| compound | symmetry | method | theoretical energy gap [eV] |
|---|---|---|---|
| orthorhombic Mo4C3Si | Pmm2 | PBEsol | 0.00 |